Computed values

Crystal  Symmetry  Case  Functional  Remark  Highest phonon wavenumber at q = 0 (without LO–TO splitting) [cm-1]
C15 NbCr$_2$  -  uniaxial [001] strain of -0.8%  HSE06 hybrid DFT  without LO-TO splitting  417
ordered Be$_2$Zr$_{0.5}$Ti$_{0.5}$  Immm, No. 71  (001) plane strained biaxially by +0.5%  PET-MAD-S 1.6 (machine-learned potential)  without LO-TO splitting  608
FeO$_4$  I$\bar{4}$2m, No. 121  pressurized to 6 GPa  optB88-vdW  without LO-TO splitting  946
Zr$_3$S$_2$Se$_4$  P$\bar{3}$m1, No. 164  (0001) plane strained biaxially by -1%  rVV10+SOC  without LO-TO splitting  313
ordered Hg$_{0.25}$Zn$_{0.75}$Se$_{0.75}$Te$_{0.25}$  P3m1, No. 156  -  HSE06 hybrid DFT  without LO-TO splitting  223
V$_2$MoCr  Fm$\bar{3}$m, No. 225  uniaxial [110] strain of +1.5%  GGA-PBEsol  without LO-TO splitting  307
wurtzite magnesium telluride  -  -  PET-MAD-S 1.6 (machine-learned potential)  without LO-TO splitting  278
RaAu$_2$Cl$_6$  Immm, No. 71  -  GGA-PBEsol  without LO-TO splitting  339
SrAgBi  I4$_1$md, No. 109  pressurized to 1 GPa  GGA-PBEsol  without LO-TO splitting  161
NaCdIrH$_6$  F$\bar{4}$3m, No. 216  pressurized to 2.5 GPa  r2SCAN meta-GGA  without LO-TO splitting  2158
Sr$_4$PbO$_5$  I4, No. 79  -  r2SCAN meta-GGA  without LO-TO splitting  362
Ba$_3$Mg$_3$Sb$_2$AsH$_3$  R3, No. 146  -  r2SCAN meta-GGA  without LO-TO splitting  1043
ordered Mg$_{0.25}$Hg$_{0.75}$S$_{0.5}$Te$_{0.5}$  R3m, No. 160  -  GGA-PBEsol  without LO-TO splitting  275
RuPt  R$\bar{3}$m, No. 166  -  SevenNet-l3i5 (machine-learned potential)  without LO-TO splitting  253
HfIr$_2$Ga  I4/mmm, No. 139  -  GGA-PBEsol  without LO-TO splitting  199
Li$_3$PTe$_4$  I$\bar{4}$2m, No. 121  -  GGA-PBEsol  doubtful: it relaxed to a cell whose proportions differ from the given one's by over 8%; without LO-TO splitting  399
InGa$_2$Bi$_3$  I$\bar{4}$m2, No. 119  -  GGA-PBEsol  without LO-TO splitting  182
chalcopyrite cadmium germanium phosphide  -  (110) plane strained biaxially by -1%  GGA-PBEsol  without LO-TO splitting  385
ordered Ti$_{1.5}$Zr$_{0.5}$CAs  P3m1, No. 156  -  GGA-PBEsol  without LO-TO splitting  585
AgZn$_2$GaSe$_4$  I$\bar{4}$2m, No. 121  uniaxial [110] strain of +1.2%  Hartree-Fock  without LO-TO splitting  250
potassium aluminate  Pna2$_1$, No. 33  -  MACE-MPA-0+D3(BJ) (machine-learned potential)  without LO-TO splitting  887
molybdenum diarsenide  C2/m, No. 12  C2 starting geometry  GGA-PBEsol  without LO-TO splitting  309
rock-salt hafnium nitride  -  applied [110]–[001] shear of +5.4%  GGA-PBEsol  without LO-TO splitting  505
KLiHgF6  P312  -  r2SCAN meta-GGA  without LO-TO splitting  463
TiAgCu  I4mm  -  SevenNet-l3i5 (machine-learned potential)  without LO-TO splitting  235
In3AlN3As  Cm  on the lattice of In3AlN3P  GGA-PBEsol  without LO-TO splitting  656
BaSrCdAs$_2$  Cmc2$_1$, No. 36  (001) plane strained biaxially by -1%  r2SCAN meta-GGA  without LO-TO splitting  178
thortveitite-type cobalt pyroarsenate  -  pressurized to 10 GPa  r2SCAN meta-GGA  without LO-TO splitting  1055
NaCuAsO$_4$  I$\bar{4}$, No. 82  -  GGA-PBEsol  without LO-TO splitting  765
Ag$_5$Si  P$\bar{6}$2m, No. 189  -  HSE06 hybrid DFT  without LO-TO splitting  185
ZnAsS3  C2/m  +1.5% biaxial strain in the (001) plane  DFT-LDA  without LO-TO splitting  400
ordered PbSi$_{0.25}$Ge$_{0.75}$  P3m1, No. 156  (10$\bar{1}$0) plane strained biaxially by -0.75%  GGA-PBEsol  without LO-TO splitting  327